First-principles data

With PBEsol, we obtain for Rb4SiCN4 in C2/m (remark: doubtful) a mean electronic dielectric constant ε$_{∞}$ of 3.168 and a polarization-averaged long-wavelength refractive index of 1.780.
Calculations on tetragonal Mo2 Ta3 W1 in P4/mmm with EAM (force field) yield an average volume per atom of 16.7 Å^3/atom.
With PET-OMAD-S+D3(BJ) (machine-learned potential), we obtain for β-GaSe in P6$_{3}$/mmc (started as P63/mmc) a ΔE$_{f}$ of -0.52 eV per atom. In experiments on GaSe (phase not stated), the formation enthalpy is -145 kJ/mol, or -0.7514 eV/atom (single crystal, 298.15 K, combustion and synthesis calorimetry).
Calculations on monoclinic As3 Ga3 In1 N1 in Pm (+1.2% uniaxial strain along [001]) with r2SCAN+D3(BJ)-ATM yield a strain energy E$_{s}$ of 1.185 meV atom⁻¹ and an applied uniaxial stress (σ > 0 for tension) of 1.544 GPa.